Computed values

ordered Ga0.75Al0.25N (space group Pm, #6), (001) plane strained biaxially by -0.75% by DFT (PBE) → volume per atom 11.4 Å3/atom
Li4SrCS (space group P-6m2, #187) by DFT (PBEsol) → volume per atom 17.3 Å3/atom